Simulation summary

According to r2SCAN+rVV10, SiO2 grown on Si(001), slab 1 of 3 (remark: not checked against measurements) has an out-of-plane high-frequency dielectric constant of the film of 2.17. At the r2SCAN+rVV10 level, SiO2(101) (P4_12_12) grown on monolayer MoS2 (remark: this method missed its lab check) shows an out-of-plane high-frequency dielectric constant of the film of 2.25. According to r2SCAN+rVV10, tetragonal LaOCl(001) grown on monolayer InSe (remark: this method missed its lab check) has an out-of-plane high-frequency dielectric constant of the film of 3.95. According to r2SCAN+rVV10, tetragonal ZrO2(100) (distorted by relaxation) grown on tetragonal RuO2(100) (remark: this method missed its lab check) has an out-of-plane high-frequency dielectric constant of the film of 5.26. According to r2SCAN+rVV10, monoclinic La2SiO5(010) grown on tetragonal IrO2(110) (remark: this method missed its lab check) has an out-of-plane high-frequency dielectric constant of the film of 3.66. According to r2SCAN+rVV10, tetragonal Zr3GeO8(001) grown on cubic Ni(100) (remark: this method missed its lab check) has an out-of-plane high-frequency dielectric constant of the film of 4.56. According to r2SCAN+rVV10, orthorhombic SrHfO3(010) grown on cubic Fe(100) (remark: this method missed its lab check) has an out-of-plane high-frequency dielectric constant of the film of 4.09. According to r2SCAN+rVV10, SiO2(100) (P4_12_12) grown on cubic Fe(110) (remark: this method missed its lab check) has an out-of-plane high-frequency dielectric constant of the film of 2.27. At the r2SCAN+rVV10 level, orthorhombic AlGaN2(010) grown on hexagonal Ti(10-11), which rearranged (remark: this method missed its lab check) shows an out-of-plane high-frequency dielectric constant of the film of 4.75. According to r2SCAN+rVV10, orthorhombic YAlO3(001) grown on W(110) (Im-3m) (remark: this method missed its lab check) has an out-of-plane high-frequency dielectric constant of the film of 3.94. At the r2SCAN+rVV10 level, tetragonal LaOF(001) grown on hexagonal WN(10-10) (remark: this method missed its lab check) shows an out-of-plane high-frequency dielectric constant of the film of 3.15. According to r2SCAN+rVV10, monoclinic Nb2O5(100) grown on cubic Pt(111) (remark: this method missed its lab check) has an out-of-plane high-frequency dielectric constant of the film of 5.81. At the r2SCAN+rVV10 level, orthorhombic SrHfO3(010) grown on cubic Pd(100) (remark: this method missed its lab check) shows an out-of-plane high-frequency dielectric constant of the film of 4.09. According to r2SCAN+rVV10, I41/amd ZrSiO4(110) on Fm-3m TiN(100) (remark: this method missed its lab check) has an out-of-plane high-frequency dielectric constant of the film of 3.83. According to r2SCAN+rVV10, I-42m Zr3GeO8(001) on Pnma NiSi(001) (remark: this method missed its lab check) has an out-of-plane high-frequency dielectric constant of the film of 4.56. At the r2SCAN+rVV10 level, Pnma CaZrO3(010) on Im-3m Fe(100) (remark: this method missed its lab check) shows an out-of-plane high-frequency dielectric constant of the film of 4.23. According to r2SCAN+rVV10, orthorhombic CaZrO3(010) grown on cubic VN(100) (remark: this method missed its lab check) has an out-of-plane high-frequency dielectric constant of the film of 4.23. At the r2SCAN+rVV10 level, rhombohedral Ga2O3(0001) grown on cubic Mo(111) (remark: carriers leaked into the film; this method missed its lab check) shows an out-of-plane high-frequency dielectric constant of the film of 3.97. At the r2SCAN+rVV10 level, tetragonal LaOBr(001) grown on cubic NiSi2(110) (remark: this method missed its lab check) shows an out-of-plane high-frequency dielectric constant of the film of 4.27. At the r2SCAN+rVV10 level, cubic SiC2N4(111) (distorted by relaxation) grown on hexagonal Co(10-10) (remark: this method missed its lab check) shows an out-of-plane high-frequency dielectric constant of the film of 2.40.